shorted capacitor of wurtzite Al0.67Sc0.33N (0001) on Pt(111) and under Ti(0001), 8 cation planes thick, ordered alloy with zigzag chains of the rarer cation, fcc Pt and hcp Ti strained to fit the film, single domain, polarized toward the top interface / r²SCAN+rVV10 (remark: not checked against measurements; an electrode reconstructed; an interface reacted) / polarisation perpendicular to the film for its central atomic structure at E = 0, relative to the h-BN-like layered phase 100.2 μC cm⁻² / electric flux density at the center of the film 98.4 μC cm⁻² / strain normal to the interface at the film's mid-thickness, taking bulk with the same in-plane lattice as zero -0.8 %